Calculated properties

* m-HfO2, fluorine–carbon defect pair (F_O–C_O), charge +2, spin 1/2, on the O site with 3 Hf at a mean 2.08 Å and the O site with 3 Hf at a mean 2.08 Å, about C1 symmetry, nucleus: O with 3 Hf at 2.05 to 2.13 Å, 2.77 Å from the atom with the most spin: DD-PBE0 on HSE06 geometries isotropic part of the ¹⁷O hyperfine tensor -6.15 MHz, electron–nuclear dipolar coupling constant T for ¹⁷O (A∥ = A_iso + 2T) -3.51 MHz, ∫(ρ↑ − ρ↓) dV over the atom's Voronoi cell 0.026 electrons
* ZnO, arsenic on the oxygen site, charge +1, spin 1, about C1 symmetry, nucleus: O with 4 Zn at 1.94 to 1.99 Å, 3.3 Å from the atom with the most spin: PBEsol on HSE06 geometries isotropic part of the ¹⁷O hyperfine tensor -10.6 MHz, electron–nuclear dipolar coupling constant T for ¹⁷O (A∥ = A_iso + 2T) -5.44 MHz, ¹⁷O quadrupole coupling constant -0.72 MHz, ∫(ρ↑ − ρ↓) dV over the atom's Voronoi cell 0.070 electrons
* InGaZnO4 [P2/m], technetium on the gallium site, Ga and Zn ordered in rows, charge +3, spin 1/2, about Cs symmetry, nucleus: O with 1 Tc at 1.76 Å, 1 Ga at 2.09 Å and 1 Zn at 2.23 Å, 1.76 Å from the atom with the most spin, mean of 2 alike: r2SCAN on HSE06 geometries (remark: in a test radical the isotropic part was over 25% off the all-electron value) isotropic part of the ¹⁷O hyperfine tensor -3.90 MHz, electron–nuclear dipolar coupling constant T for ¹⁷O (A∥ = A_iso + 2T) -6.48 MHz
* beta-Si3N4 [P63/m], interstitial O, charge +1, spin 1/2, about C1 symmetry, nucleus: O with 1 N at 1.30 Å and 1 Si at 1.66 Å, part of the defect, 1.3 Å from the atom with the most spin: PBEsol on HSE06 geometries isotropic part of the ¹⁷O hyperfine tensor -43.9 MHz, electron–nuclear dipolar coupling constant T for ¹⁷O (A∥ = A_iso + 2T) -36.2 MHz, ¹⁷O quadrupole coupling constant -11.1 MHz, ∫(ρ↑ − ρ↓) dV over the atom's Voronoi cell 0.205 electrons
* HfZrO4 [Pc], iron on the hafnium site, polar orthorhombic phase, Hf and Zr in alternate (001) planes, charge 0, spin 3, about C1 symmetry, nucleus: O with 1 Fe at 2.09 Å, 1 Hf at 2.31 Å and 1 Zr at 2.32 Å, 2.09 Å from the atom with the most spin: r2SCAN on HSE06 geometries (remark: a lower, rearranged state exists; in a test radical the isotropic part was over 25% off the all-electron value) isotropic part of the ¹⁷O hyperfine tensor -23.7 MHz, electron–nuclear dipolar coupling constant T for ¹⁷O (A∥ = A_iso + 2T) -17.4 MHz
* MgO, carbon on the oxygen site, charge +3, spin 1/2, about Cs symmetry, nucleus: O with 6 Mg at 2.07 to 2.15 Å, 2.48 Å from the atom with the most spin: r2SCAN on HSE06 geometries (remark: this charge is never the stable one; in a test radical the isotropic part was over 25% off the all-electron value) isotropic part of the ¹⁷O hyperfine tensor -30.7 MHz, electron–nuclear dipolar coupling constant T for ¹⁷O (A∥ = A_iso + 2T) -10.1 MHz
* bixbyite In2O3, fluorine in an interstitial position, charge 0, spin 1/2, about C1 symmetry, nucleus: O with 4 In at 2.14 to 2.23 Å, 2.67 Å from the atom with the most spin: PBEsol on HSE06 geometries isotropic part of the ¹⁷O hyperfine tensor -7.53 MHz, electron–nuclear dipolar coupling constant T for ¹⁷O (A∥ = A_iso + 2T) -18.8 MHz, ¹⁷O quadrupole coupling constant 0.07 MHz, ∫(ρ↑ − ρ↓) dV over the atom's Voronoi cell 0.117 electrons
* α-Al2O3 [R-3c], oxygen–oxygen defect pair (O_i–O_i), charge +1, spin 1/2, about C1 symmetry, nucleus: O with 1 O at 1.33 Å and 2 Al at 1.82 to 2.16 Å, 1.33 Å from the atom with the most spin: r2SCAN on HSE06 geometries (remark: in a test radical the isotropic part was over 25% off the all-electron value) isotropic part of the ¹⁷O hyperfine tensor -32.8 MHz, electron–nuclear dipolar coupling constant T for ¹⁷O (A∥ = A_iso + 2T) -47.0 MHz
* alpha-quartz SiO2 [P3221], copper–carbon defect pair (Cu_i–C_O), charge 0, spin 1/2, about C1 symmetry, nucleus: O with 2 Si at 1.61 to 1.63 Å, 2.79 Å from the atom with the most spin: r2SCAN on HSE06 geometries (remark: in a test radical the isotropic part was over 25% off the all-electron value) isotropic part of the ¹⁷O hyperfine tensor -3.98 MHz, electron–nuclear dipolar coupling constant T for ¹⁷O (A∥ = A_iso + 2T) -3.51 MHz
* Si2N2O [Cmc21], B on Si's site, charge 0, spin 1/2, about C1 symmetry, nucleus: O with 1 B at 1.45 Å and 1 Si at 1.62 Å, 2.45 Å from the atom with the most spin: r2SCAN on HSE06 geometries (remark: in a test radical the isotropic part was over 25% off the all-electron value) isotropic part of the ¹⁷O hyperfine tensor -17.5 MHz, electron–nuclear dipolar coupling constant T for ¹⁷O (A∥ = A_iso + 2T) -9.31 MHz
* rutile TiO2 [P42/mnm], hydrogen–hydrogen defect pair (H_i–H_i), charge 0, spin 1, about C1 symmetry, nucleus: O with 3 Ti at 1.89 to 2.04 Å and 1 H at 2.02 Å, 5.73 Å from the atom with the most spin: DD-PBE0 on HSE06 geometries isotropic part of the ¹⁷O hyperfine tensor 2.59 MHz, electron–nuclear dipolar coupling constant T for ¹⁷O (A∥ = A_iso + 2T) -1.26 MHz, ¹⁷O quadrupole coupling constant -1.16 MHz, ∫(ρ↑ − ρ↓) dV over the atom's Voronoi cell 0.012 electrons
* monoclinic Ga2O3, vacancy–nitrogen defect pair (V_O–N_O), charge 0, spin 1/2, on the O site with 3 Ga at a mean 1.91 Å and the O site with 4 Ga at a mean 2.01 Å, about Cs symmetry, nucleus: O with 3 Ga at 1.84 to 1.94 Å, 3.48 Å from the atom with the most spin, mean of 2 alike: r2SCAN on HSE06 geometries (remark: this charge is never the stable one; in a test radical the isotropic part was over 25% off the all-electron value) isotropic part of the ¹⁷O hyperfine tensor -8.12 MHz, electron–nuclear dipolar coupling constant T for ¹⁷O (A∥ = A_iso + 2T) -1.51 MHz
* hexagonal La2O3 [P-3m1], hydrogen–vacancy defect pair (H_i–V_O), charge -2, spin 3/2, on the O site with 4 La at a mean 2.39 Å, about C3v symmetry, nucleus: O with 4 La at 2.33 to 2.43 Å, 4.65 Å from the atom with the most spin, mean of 6 alike: HSE06 (remark: the ground state is unsure) isotropic part of the ¹⁷O hyperfine tensor -0.58 MHz, electron–nuclear dipolar coupling constant T for ¹⁷O (A∥ = A_iso + 2T) -0.59 MHz, ¹⁷O quadrupole coupling constant 0.59 MHz, asymmetry of the EFG tensor 0.60, ∫(ρ↑ − ρ↓) dV over the atom's Voronoi cell 0.044 electrons, N_p↑ − N_p↓ in the atom's PAW sphere 0.006 electrons
* ZrSiO4 [I41/amd], vacancy of O, charge -1, spin 1/2, about Cs symmetry, nucleus: O with 1 Si at 1.68 Å and 2 Zr at 2.16 to 2.21 Å, 4.36 Å from the atom with the most spin: DD-PBE0 on HSE06 geometries isotropic part of the ¹⁷O hyperfine tensor 2.73 MHz, electron–nuclear dipolar coupling constant T for ¹⁷O (A∥ = A_iso + 2T) 0.38 MHz, ¹⁷O quadrupole coupling constant -2.60 MHz, ∫(ρ↑ − ρ↓) dV over the atom's Voronoi cell 0.000 electrons
* HfSiO4 [I41/amd], N on O's site next to interstitial H, charge +1, spin 1/2, about C1 symmetry, nucleus: O with 1 Si at 1.61 Å and 2 Hf at 2.18 to 2.26 Å, 2.54 Å from the atom with the most spin: r2SCAN on HSE06 geometries (remark: this charge is never the stable one; in a test radical the isotropic part was over 25% off the all-electron value) isotropic part of the ¹⁷O hyperfine tensor -9.34 MHz, electron–nuclear dipolar coupling constant T for ¹⁷O (A∥ = A_iso + 2T) -8.26 MHz
* Si, oxygen–sulfur defect pair (O_i–S_Si), charge +1, spin 1/2, about C1 symmetry, nucleus: O with 2 Si at 1.60 to 1.64 Å, part of the defect, 3.88 Å from the atom with the most spin: PBEsol on HSE06 geometries isotropic part of the ¹⁷O hyperfine tensor -0.66 MHz, electron–nuclear dipolar coupling constant T for ¹⁷O (A∥ = A_iso + 2T) -0.64 MHz, ¹⁷O quadrupole coupling constant -4.78 MHz, ∫(ρ↑ − ρ↓) dV over the atom's Voronoi cell 0.005 electrons